We ran RPBE on rescaled r2SCAN geometries on (111) cleavage through a layer of interstitial H in Al [Fm-3m] (H coverage 7.26 atoms nm⁻² or 1 per 2 primitive 1×1 cells, no net cell charge, cleavage through a 2.30 Å interlayer gap) (remark: not checked against measurements) and found that its change in the work of rigid separation from the pure host value, per hydrogen atom is -0.48 eV, its rigid-block cohesive strength estimated at the separation of maximum traction in r2SCAN is 7.37 GPa and its relative change in peak traction compared with the pure crystal, estimated at the r2SCAN peak opening is -31.9 %. When single Mn atom on free-standing graphene with a six-atom vacancy (one ring removed) whose 6 edge atoms are each terminated by one H is calculated with RPBE on r2SCAN+rVV10 geometries (remark: the same calculation in r2SCAN+rVV10 missed its lab check), the E_ads at the most favorable site, referenced to the isolated atom, positive for binding is 0.23 eV, the saddle-point energy for permeation relative to the free atom is 1.01 eV, the ΔE at the most stable site, relative to an adatom on the defect-free sheet is -0.47 eV and the energy relative to an adatom on the pristine sheet at the transition state for passing through is 0.77 eV. We ran r2SCAN+rVV10//rev-vdW-DF2 on the decomposition of adsorbed CCN to adsorbed CN and adsorbed atomic carbon over the Ni-terminated (100) surface of δ-Ni2Si (lattice constants b < a < c) (remark: the same calculation in rev-vdW-DF2 missed its lab check) and found that its transition-state energy relative to the adsorbed reactant is 1.05 eV. We ran HSE06 on an nitrogen vacancy in an O-excess (4.0 nm⁻²) stack of amorphous SiO2 between TaN(001) electrodes (electrode side of interface 1, 4.4 Å from the interface, 6 Ta neighbours, 8.0×10¹³ /cm²) (remark: one site in one model; not checked against measurements) and found that its defect formation energy at the electrode Fermi level, referenced to N2 molecules is -0.13 eV. We ran PBEsol on rescaled r2SCAN geometries on a neutral C monovacancy (V_C) in HfC [Fm-3m] (referenced to elemental C) (remark: not checked against measurements) and found that its formation energy E_f is 1.21 eV. We ran r2SCAN on HSE06 geometries on a Sc-on-Si substitution (Sc_Si) in alpha-quartz SiO2 (charge +1, spin 1, about C1 symmetry, nucleus: Sc with 5 O at 1.85 to 2.32 Å, part of the defect, 3.27 Å from the atom with the most spin) (remark: a lower, rearranged state exists) and found that its Voronoi atomic spin population ρ is -0.016 electrons. When the reaction of adsorbed SiF with adsorbed H to form adsorbed HF and adsorbed Si on tungsten (110) is calculated with r2SCAN+rVV10//rev-vdW-DF2 (remark: the same calculation in rev-vdW-DF2 missed its lab check; a lower path, on which other bonds change too, may exist), the reaction barrier referenced to the separately adsorbed reactants is 2.86 eV. We ran r2SCAN ΔSCF on r2SCAN+rVV10 geometries on a surface O atom (bonded to Hf, and to Hf of the adsorbate; accepting an H bond from O; level with the adsorbate-free surface's top heavy atom) beside the adsorbed product of the step O-Hf(NEtMe)3* + H2O → O-Hf(NEtMe)2(OH)* + HNEtMe (earlier: Hf(NEtMe)4 binds at O-H and loses NEtMe as HNEtMe) on hydroxylated monoclinic HfO2(-111), with 2.3 terminal OH and 2.3 bridging OH per nm² (coverage 0.76 per nm²) (remark: its lab check passed, but had no case like this; the product may have lower forms) and found that its BE(O 1s) relative to E_vac of the surface prior to adsorption (single-line experimental calibration) is 535.11 eV, its E_B(O 1s) − E_B(substrate O 1s) is -0.10 eV, its O 1s initial-state shift vs. the substrate line is -0.17 eV and its final-state contribution to the O 1s core-level shift relative to the substrate peak is 0.07 eV. We ran r2SCAN on an O atom (bonded to 2 Ga and 1 Zn; to 1 In, 1 Ga and 1 Zn without the defect; 3.40 Å from the defect) at an O vacancy holding one H (charge -1; as H on metal; the missing O was bonded to 1 In, 2 Ga and 1 Zn; nearest metals Zn at 1.5 Å, Ga at 1.8 Å, Ga at 2.1 Å, Zn at 2.6 Å and In at 3.6 Å) in In-Ga-Zn oxide (amorphous, 2:3:1 metal atomic ratio) (remark: not checked against measurements; a learned potential made the glass; metals trap two of the electrons, and in HSE06 such forms are almost never as stable as charge +1; without the cell's charged background, about 0.2 eV higher per unit of positive charge; with the core hole its sign may differ) and found that its ΔE_B(O 1s, initial state) with respect to the pristine-film O average is -0.56 eV and its change in the atom's initial-state O 1s binding energy on introducing the defect is -0.09 eV. We ran optB88-vdW//rev-vdW-DF2 on Hf(NH)Br2 on the mixed hafnium/nitrogen-terminated HfN (100) surface (remark: the same calculation in rev-vdW-DF2 missed its lab check) and found that its formation energy referenced to solid Hf and gas-phase HBr, NH3 and H2 is -6.33 eV. When Ru [Fm-3m] ([111] tensile deformation with full transverse and shear relaxation) is calculated with r2SCAN (remark: not checked against measurements; approximate; only a few wavevectors were tested), the σ_true at first loss of stability (by phonon softening) is 18.0 GPa and the relative elongation ΔL/L_0 at the first loss of stability is 3.3 %. When the reaction Mo(CH3C(CH2)(CH3)N)* → Mo* + CH3C(CH2)(CH3)N* on Si-terminated hexagonal MoSi2(10-11) is calculated with r2SCAN+rVV10//rev-vdW-DF2 (remark: the same calculation in rev-vdW-DF2 missed its lab check; the saddle has no imaginary mode on a rigid slab; the surface itself rearranges; the barrier may be too low, as DFT didn't follow the whole path; a much lower path may exist), the transition-state energy relative to the adsorbed reactant is 1.71 eV. When an In-on-Al substitution (In_Al) in NiAl [Pm-3m] (Δμ_i ≤ 0 and vacancy E_f ≥ 0 as the only bounds on the rich limits, no limits from other compounds) is calculated with optB86b-vdW on r2SCAN geometries (remark: not checked against measurements), the defect formation energy of dissolved In, Ni-rich chemical potentials, bulk In reference is 0.25 eV and the defect formation energy of dissolved In, Al-rich chemical potentials, bulk In reference is 1.31 eV. When the electron-attachment-induced fragmentation of vapor-phase ClF4 into ClF3⁻ and neutral F is calculated with B2GP-PLYP-D3(BJ)//ωB97X-D3(BJ) (remark: not checked against measurements), the thermochemical threshold at 0 K is -3.04 eV. We ran BEEF-vdW on rev-vdW-DF2 geometries on an ordered monolayer of the alcohol C10H5F17O (R-OH → RO* + H*, R = 1H,1H,2H,2H-perfluorodecyl, H* on a surface anion) on clean α-Al2O3(0001) surface (2-molecule cell, 2.04 molecules/nm²) (remark: this kind of calculation missed its lab check; such changes were mostly too negative; a surface atom has sunk, which raises the work function, and another form may be as low) and found that its work function shift relative to the uncoated surface, from the vacuum potential step in the absence of band bending is 0.26 eV. When a Zn atom (bonded to 4 O; 3.29 Å from the defect) at interstitial H (charge -1; as H on metal; nearest metals Ga at 1.6 Å, In at 2.9 Å, Zn at 2.9 Å, In at 3.1 Å and Zn at 3.1 Å) in a-InGaZnO4 (low density, 4.75 g/cc) is calculated with LAK on r2SCAN geometries (remark: such values missed their lab check; a learned potential made the glass; the structure isn't a minimum in HSE06; usually not the lowest form at this charge; includes a lasting rearrangement of the glass), the nuclear quadrupole coupling constant C_Q of ⁶⁷Zn is 27.6 MHz. When SiH2SiH2 adsorbed on Si-terminated NiSi2(111) is calculated with rev-vdW-DF2, the minimum Si(ads)-Si(surf) bond distance is 2.36 Å, the Si–H bond distance in the adsorbate is 1.50 Å and the d(Si–Si) in the adsorbate is 2.38 Å. When a C atom (in CO; bonded to O, and to Ge of the surface) of reacted Mo(CO)6 (split into C5MoO5 (on Ge) and CO (on Ge)) on bare Ge(100), with buckled dimers (p(2×2)) (coverage 0.78 per nm²) is calculated with r2SCAN on r2SCAN+rVV10 geometries (remark: other products may be lower; less sure, as electrons probably drifted into a level that the hole pulls down), the final-state Bader charge of C, including the core-hole charge is 0.25 e and the change in adsorbate Bader electron population from the ground state to the core-hole state (overestimates electron transfer) is 0.83. When perovskite NdGaO3 (stress-free, space group Pnma, pseudocubic axes a ≤ b ≤ c) is calculated with PBEsol on r2SCAN+rVV10 geometries (remark: not checked against measurements), the average neodymium Born charge along a is 3.89 e, the average Born effective charge of Nd along the b axis is 4.17 e, the mean Nd Born charge Z* parallel to the c axis is 4.17 e, the average gallium Born charge along a is 3.35 e, the average Born effective charge of Ga along the b axis is 3.32 e and the mean Ga Born charge Z* parallel to the c axis is 3.32 e. When the reaction (Cp)* → CHCHCHCHCH* on Co/Si-terminated CoSi(100) is calculated with r2SCAN+rVV10//rev-vdW-DF2 (remark: the same calculation in rev-vdW-DF2 missed its lab check; the barrier may be too low, as DFT didn't follow the whole path; the slab's lower magnetic state isn't used), the transition-state energy relative to the adsorbed reactant is 1.08 eV. We ran ωB97M-V//ωB97X-D3(BJ) on gaseous CoOI2 (name: diiodooxocobalt) (remark: a ground state's spin is unsure) and found that its relative electronic energy of the quartet state (sextet = 0) is 0.02 eV. When substitutional Zr on the Ru site at the [001](110) unstable stacking fault in RuAl [Pm-3m] is calculated with r2SCAN (remark: not checked against measurements; the reference site may not be converged; this method probably overstates the magnetism; the straight path's top, though a path that relaxes sideways is lower), the segregation energy at the site closest to the fault plane (negative = bound) is -0.412 eV. We ran r2SCAN on r2SCAN+rVV10 geometries on a polar o-phase (Pca21) ZrO2 (101) film with 6 layers of metal ions and vacuum on both sides (polar axis: c, adsorbates: none) (remark: not checked against measurements; includes the effect of the field from its faces' net charge; it may have no barrier to the lower form; only metastable) and found that its slab energy in excess of the bulk crystal divided by the total area of both surfaces is 1.816 J m⁻² and its total energy relative to the bulk m-phase (P21/c) is 750.4 meV per cation. When an O atom (bonded to 2 Hf at 2.23 to 2.28 Å and 3 Mo at 2.27 to 2.47 Å; 1.6 Å into the monoclinic HfO2(010) from the electrode's outer plane) in a stack of (010)-oriented monoclinic HfO2 between (110)-oriented molybdenum electrodes with an additional 5.6 oxygen atoms per square nanometre is calculated with r2SCAN ΔSCF (remark: atoms' shifts narrowly missed their lab check; one small model of the interface; the shift's zero is unsure by a few tenths of an eV), the oxygen 1s binding energy minus its average over the monoclinic HfO2(010) region 3 to 5.5 Å away from the metal is -0.27 eV.